DFT results

Mg₂Te₃O (space group P2₁, #4)
functional: DFT-HSE06
calculated band gap: 1.64 eV

Cd₃GeN (space group Pm3̄m, #221), in the Mg₃GeN lattice
functional: TM
calculated band gap: 0.00 eV

L12 CrNi₃ (space group Pm3̄m, #221), [001] axis strained uniaxially by +1%
functional: DFT-PBEsol
density of states within about 0.2 eV of the Fermi energy: 1.118 states/eV per atom
average vF: 2.085 10⁵ m/s
spin polarization near the Fermi level: 79.41 %
maximum local spin moment: 2.021 μB
strain energy: 0.719 meV atom⁻¹
uniaxial stress (tension positive): 2.096 GPa

SrNi2Si2N (space group I4/mmm)
functional: DFT-HSE06
bulk modulus K: 134 GPa

KGeNO (space group Pmmn, #59)
functional: DFT-HSE06
remark: without LO-TO splitting
highest-frequency Γ mode without LO–TO splitting: 719 cm^-1

V₄Co₄SiGe₃ (space group P4̄3m, #215), under 16 GPa pressure
functional: DFT-HSE06
V/N: 12.4 A^3/atom

In₃AlSb₄ (space group R3m, #160)
functional: DFT-HSE06
calculated band gap: 0.65 eV

RbLi₂SbBr₆ (space group R3̄, #148)
functional: vdW-DF-cx
average electron effective mass: 0.82 m_0

VRuPdAu (space group Pmmm, #47)
functional: DFT-PBEsol
net spin moment: 0.09 μB/atom

Cd₄HgSeTe₄ (space group I4̄m2, #119)
functional: HISS
remark: without LO-TO splitting
highest-frequency Γ mode without LO–TO splitting: 175 cm^-1

Ca₂MgTe₃ (space group P3̄m1, #164)
functional: WC
V/N: 29.4 A^3/atom

Cu2GaAlSe4 (space group I-4), +1.8% shear strain between [110] and [001]
functional: AM05
calculated Eg (direct): 0.548 eV

CsNaS₂ (space group Imm2, #44)
functional: GAM
average electron effective mass: 0.61 m_0

Fe₄CoNiB₄ (space group C2/m, #12)
functional: MGGAC
density of states within about 0.4 eV of the Fermi energy: 0.516 states/eV per atom
spin polarization near the Fermi level: -46.38 %
maximum local spin moment: 2.591 μB

AsCl₂Br (space group P1, #1), under 6 GPa pressure
functional: rVV10
lowest Γ-point phonon frequency excluding acoustic modes (imaginary reported as negative): 72.01 cm^-1

Sc₄PAsBi₂ (space group P2/m, #10), shear strain of +5.4% between the [010] and [001] directions
functional: WC
density of states within about 0.2 eV of the Fermi energy: 0.297 states/eV per atom

K₃RbIn₂Sb₂ (space group Pm, #6), in the K₃RbAg₂Sb₂ lattice
functional: DFT-r2SCAN
density of states within about 0.2 eV of the Fermi energy: 0.471 states/eV per atom

WRuPtPd (space group Pmmm, #47)
functional: DFT-PBEsol
E_f: -0.07 eV/atom

Y₂ScAg₃O₆ (space group C2/m, #12)
functional: DFT-r2SCAN
remark: doubtful
direction-averaged hole mass mh (harmonic mean): 0.812 m_0

Sr₃CaTa₂O₉ (space group P3̄m1, #164)
functional: DFT-PBEsol
average ε∞: 4.295
n_avg (long-wavelength limit, mean over directions): 2.072
optical anisotropy Δn (ne − no): -0.065

HfTiZnCu (space group P4mm, #99)
functional: DFT-HSE06
remark: doubtful: it includes the strain energy of another functional's geometry
E_f: -0.12 eV/atom

OsAl2 (space group I4/mmm)
functional: DFT-PBEsol
lowest Γ-point phonon frequency excluding acoustic modes (imaginary reported as negative): 252.8 cm^-1
average κL at 300 K: 21.12 W m-1 K-1
lattice thermal conductivity κ⊥ (normal to c) at 300 K: 21.11 W m-1 K-1
c-axis component of the lattice thermal conductivity tensor at 300 K: 21.14 W m-1 K-1
average lattice thermal conductivity of the isotopically pure crystal at 300 K: 21.46 W m-1 K-1

A15 trichromium silicide
functional: DFT-HSE06
calculated band gap: 0.00 eV
expt.: band gap 0 eV (A15, metallic, no gap)

fluorite calcium fluoride
functional: DFT-r2SCAN
a-axis lattice constant: 5.439 Å
D_calc: 3.223 g/cm3
average nearest-neighbour interatomic distance: 2.355 Å
mean Ca–neighbor distance (8 nearest neighbors): 2.355 Å
expt.: a = 5.46 Å (fluorite, 298 K), density 3.18 g/cm³ (natural)